{"formula": "LaRuGa", "sg": "P4/nmm", "case": "in the LaRuSi lattice", "xc": "r2SCAN", "resistivity times mean free path, ρλ (along c) [10⁻¹⁶ Ω m²]": 27.79}
{"formula": "δ-Pd₂Al₃", "sg": "P3̄m1", "xc": "EAM (force field)", "volume [Å³/atom]": 17.7}
{"formula": "AlBAs₂", "sg": "P4̄m2", "xc": "PBE+D4", "volume [Å³/atom]": 17.9}
{"formula": "NbMo3", "sg": "P2/m", "xc": "PBEsol", "phonon-limited resistivity at 300 K [μΩ cm]": 4.6}